SmCrS3 (Pnma); r2SCAN meta-GGA; nearest neighbours (Cr–S): 2.37 Å; nearest neighbours (Sm–S): 2.91 Å
TaSbO$_{5}$ (C2/c); r2SCAN meta-GGA; elastic constant (C46): -6.6 GPa
AuSn$_{4}$P$_{2}$ (C2/m); r2SCAN+rVV10; volume: 24.4 Å³ per atom
AgMnAuO$_{4}$ (Imma); HSE06 hybrid DFT; calculated band gap: 1.32 eV
KUS$_{2}$ (R$\bar{3}$m); r2SCAN+rVV10; spin polarisation of current: 100 %
BaAu2F12 (P1); r2SCAN+rVV10; energy above hull: 0.0 meV/atom; cohesive energy: 3.11 eV/atom; density: 5.65 g/cm³; formation energy with spin-orbit coupling: -1.776 eV/atom
Ba$_{3}$Au$_{4}$Al$_{2}$ (C2/m); r2SCAN meta-GGA; mean Bader basin volume (Ba): 27.7 Å³; mean Bader basin volume (Au): 35.8 Å³; mean Bader basin volume (Al): 12.9 Å³
CoRu$_{4}$Ir$_{4}$ (I4/mmm); r2SCAN meta-GGA; elastic constant (C11): 643 GPa; elastic constant (C12): 136 GPa; elastic constant (C13): 213 GPa; elastic constant (C33): 538 GPa; elastic constant (C44): 254 GPa; elastic constant (C66): 156 GPa
Pb$_{2}$CuCl$_{6}$ (P2$_{1}$/c); r2SCAN+rVV10; volume: 24.5 Å³ per atom
Sr2RhZn (Amm2); r2SCAN meta-GGA; resistivity times mean free path along worst axis: 41.0 ×10⁻¹⁶ Ω m²
K$_{3}$LuCl$_{6}$ (R$\bar{3}$); r2SCAN+rVV10; electron density of states mass: 0.52 m_e; effective density of conduction states at 300 K: 9.4e+18 per cm³; distance to the next conduction band: 0.41 eV; hole mass: 5.1 m_e; hole density of states mass: 4.3 m_e; effective density of valence states at 300 K: 2.2e+20 per cm³
Mo$_{3}$Al$_{8}$ (C2/m); r2SCAN meta-GGA; absorption of a small sphere in water (400 to 700 nm): 6.0 μm²/μm³; absorption of a small sphere in water (700 to 1350 nm): 1.7 μm²/μm³
La6CO3N2 (C2/m); r2SCAN meta-GGA; states at the Fermi level per eV per atom of its element (La 5d): 0.36; states at the Fermi level per eV per atom of its element (La 4f): 0.054; states at the Fermi level per eV per atom of its element (C 2p): 0.090; states at the Fermi level per eV per atom of its element (O 2p): 0.030; states at the Fermi level per eV per atom of its element (N 2p): 0.036
PdCuZn$_{6}$ (R$\bar{3}$m); r2SCAN meta-GGA; plasma frequency: 8.62 eV; rms Fermi velocity: 13.4 ×10⁵ m/s; resistivity times mean free path: 8.99 ×10⁻¹⁶ Ω m²; lowest plasma frequency: 8.23 eV; highest plasma frequency: 8.81 eV; resistivity times mean free path along best axis: 8.60 ×10⁻¹⁶ Ω m²
MgRh4CuGa2 (P4/mmm); r2SCAN meta-GGA; interband ε2 (0.5 eV): 52; interband ε2 (0.75 eV): 41; interband ε2 (1 eV): 23; interband ε2 (1.25 eV): 17; interband ε2 (1.5 eV): 16; interband ε2 (2 eV): 16
Ti$_{2}$TaRu$_{3}$ (P4/mmm); r2SCAN meta-GGA; volume: 14.8 Å³ per atom
Y$_{2}$CoGa (P4/mmm); r2SCAN meta-GGA; net moment: 0.00 μB per atom
Y$_{2}$Ga$_{2}$Al (P4/mbm); r2SCAN meta-GGA; interband ε2 (3 eV): 13; interband ε2 (5 eV): 7.8
Li$_{2}$Rh (P6/mmm); r2SCAN meta-GGA; states at the Fermi level: 0.28 per eV per atom
LaScFe$_{2}$Ge$_{2}$C (Cm); r2SCAN meta-GGA; states at the Fermi level per eV per atom of its element (La 5d): 0.27; states at the Fermi level per eV per atom of its element (La 4f): 0.033; states at the Fermi level per eV per atom of its element (Sc 3d): 0.31; states at the Fermi level per eV per atom of its element (Fe 3d): 0.35; states at the Fermi level per eV per atom of its element (Ge 4s): 0.009; states at the Fermi level per eV per atom of its element (Ge 4p): 0.082
K$_{2}$LiGeCl$_{5}$ (Cmc2$_{1}$); r2SCAN meta-GGA; r2SCAN gap without the coupling: 3.22 eV
rhombohedral bismuth (R$\bar{3}$m); r2SCAN+rVV10; elastic constant (C11): 80.5 GPa; elastic constant (C12): 25.3 GPa; elastic constant (C13): 24.0 GPa; elastic constant (C33): 34.4 GPa; elastic constant (C44): 16.4 GPa; elastic constant (C14): -10.8 GPa [measured: C11 = 63.7 GPa (trigonal, single crystal, 298 K, adiabatic), C12 = 24.7 GPa (301 K), C13 = 24.7 GPa (trigonal, single crystal, 298 K, adiabatic), C33 = 37.9 GPa (α-As type), C44 = 11.23 GPa (single crystal, 298 K, adiabatic)]
La$_{12}$Co$_{5}$Ir (C2/m); r2SCAN+rVV10; states at Fermi level with spin-orbit coupling: 1.01 per eV per atom; cohesive energy with spin-orbit coupling: 4.53 eV/atom
PtAuZn$_{2}$ (Cmmm); r2SCAN meta-GGA; width of hyperbolic range: 0.00 eV; mean interband ε2 from 800 to 2500 nm: 33
CeZnSi (P$\bar{6}$m2); r2SCAN meta-GGA; mean Bader basin volume (Ce): 22.2 Å³; mean Bader basin volume (Zn): 18.7 Å³; mean Bader basin volume (Si): 23.8 Å³
RbGa$_{7}$ (R$\bar{3}$m); r2SCAN meta-GGA; field gradient Vzz (Rb): -2.04 ×10²¹ V/m²; field gradient's asymmetry (Rb): 0.00; quadrupole coupling size (Rb): 6.60 MHz; highest NQR line (Rb): 3.30 MHz
Ac$_{5}$As$_{2}$O$_{10}$Cl (C2/m); r2SCAN meta-GGA; distance to the next valence band: 0.04 eV
ScWTcOs (F$\bar{4}$3m); r2SCAN meta-GGA; nearest neighbours (Sc–Os): 2.72 Å; nearest neighbours (Sc–Tc): 2.72 Å; nearest neighbours (W–Tc): 2.72 Å
CaRhSn (Pnma); r2SCAN meta-GGA; bulk modulus: 84 GPa
wolframite-type NiMoO4 (P2/c); r2SCAN+U; gap slope with pressure: -9.6 meV/GPa; calculated gap slope with log volume: 1.58 eV; calculated least direct gap slope with log volume: 0.95 eV; log moment slope with log volume: 0.13; hydrostatic bulk modulus: 165 GPa
SrNi2Si2 (Cmcm); r2SCAN meta-GGA; quadrupole coupling size (Ni): 10.9 MHz; highest NQR line (Ni): 5.46 MHz; field gradient Vzz (Si): 4.48 ×10²¹ V/m²; field gradient's asymmetry (Si): 0.46
Fe$_{11}$Ti$_{5}$O$_{24}$ (P1); r2SCAN+U; energy above hull: 18 meV/atom; density: 4.93 g/cm³